First-principles data

GaP (gallium monophosphide) was studied in r2SCAN+D4, where its frequency of the q = 0 transverse optical mode equals 365 cm^-1. Experimentally, it has a zone-centre TO phonon of 45.1 meV (Raman scattering).
Within OFR2, rock salt ytterbium(II) telluride is found to have a frequency of the q = 0 transverse optical mode of 125 cm^-1. In experiments on it, the zone-centre TO phonon is 98 cm⁻¹ (IR).
Within optB88-vdW, B3 aluminum monophosphide is found to have a frequency of the q = 0 transverse optical mode of 429 cm^-1. When AlP (F-43m) is measured, the zone-centre TO phonon is 54.6 meV (300 K).
Within r2SCAN+D3, tarapacaite (dipotassium chromate) (remark: the highest polar mode's) is found to have a frequency of the q = 0 transverse optical mode of 982 cm^-1.
MgO (magnesium monoxide) was studied in DFT-LDA, where its frequency of the q = 0 transverse optical mode equals 408 cm^-1. In experiments on it, the zone-centre TO phonon is 401 cm⁻¹ (295 K, from oscillator fit to reflectance, infrared reflectance).
rock salt strontium monoxide was studied in r2SCAN+rVV10, where its frequency of the q = 0 transverse optical mode equals 222 cm^-1. In the lab, SrO (Fm-3m) shows a zone-centre TO phonon of 229 cm⁻¹.
yttrium aluminum garnet (Y3Al5O12) was studied in GGA-PBE (remark: the highest polar mode's), where its frequency of the q = 0 transverse optical mode equals 755 cm^-1.
Rb2ZrF6 (rubidium hexafluorozirconate) (P-3m1) was studied in GGA-PBE (remark: the highest polar mode's), where its frequency of the q = 0 transverse optical mode equals 474 cm^-1.
Within revPBE+D3, rock salt lithium hydride is found to have a frequency of the q = 0 transverse optical mode of 755 cm^-1. In the lab, it shows a zone-centre TO phonon of 590 cm⁻¹ (not a low-temperature value).
rock-salt RbBr (Fm-3m) was studied in revTPSS, where its frequency of the q = 0 transverse optical mode equals 77.2 cm^-1. As measured, it has a zone-centre TO phonon of 87.6 cm⁻¹ (single crystal).
Within r2SCAN meta-GGA, Ag2WO4 (silver tungsten oxide) (Pnn2) (remark: the highest polar mode's) is found to have a frequency of the q = 0 transverse optical mode of 888 cm^-1.
Mg2Si (dimagnesium silicide) (Fm-3m) was studied in LAK, where its frequency of the q = 0 transverse optical mode equals 294 cm^-1. In experiments on it, the zone-centre TO phonon is 278 cm⁻¹ (infrared absorption maximum).
zircon-type terbium(III) phosphate was studied in r2SCAN0 (remark: the highest polar mode's), where its frequency of the q = 0 transverse optical mode equals 1097 cm^-1.
Within vdW-DF3-opt2, cubic perovskite potassium trifluoromagnesate (remark: the highest polar mode's) is found to have a frequency of the q = 0 transverse optical mode of 468 cm^-1.
calcite-type FeBO3 (R-3c) was studied in r2SCAN+U (remark: the highest polar mode's), where its frequency of the q = 0 transverse optical mode equals 1210 cm^-1.
Within HSE06 hybrid DFT, TiS3 (titanium trisulphide) (P21/m) (remark: the highest polar mode's) is found to have a frequency of the q = 0 transverse optical mode of 587 cm^-1.
c-boron nitride was studied in vdW-DF2, where its frequency of the q = 0 transverse optical mode equals 978 cm^-1. In experiments on it, the zone-centre TO phonon is 1065 cm⁻¹ (zincblende, 298 K, Raman microprobe).
zircon-type holmium(III) phosphate was studied in r2SCAN+D4 (remark: the highest polar mode's), where its frequency of the q = 0 transverse optical mode equals 1067 cm^-1.
galena (PbS) (Fm-3m) was studied in PBE0, where its frequency of the q = 0 transverse optical mode equals 28.8 cm^-1. Measurements on it find a zone-centre TO phonon of 64.9 cm⁻¹ (infrared absorption maximum).
Within PBE+U, layered lithium cobaltate (remark: the highest polar mode's) is found to have a frequency of the q = 0 transverse optical mode of 580 cm^-1.
cubic barium zirconium oxide (Pm-3m) was studied in PBE0 (remark: the highest polar mode's), where its frequency of the q = 0 transverse optical mode equals 498 cm^-1.
Within HSEsol, rock salt calcium monosulfide is found to have a frequency of the q = 0 transverse optical mode of 235 cm^-1. When it is measured, the zone-centre TO phonon is 229 cm⁻¹.
rock-salt EuTe (Fm-3m) was studied in HSEsol, where its frequency of the q = 0 transverse optical mode equals 107 cm^-1. Experiment gives it a zone-centre TO phonon of 102.3 cm⁻¹ (IR measurements).
cubic caesium silver bismuth bromide was studied in HSEsol (remark: the highest polar mode's), where its frequency of the q = 0 transverse optical mode equals 142 cm^-1.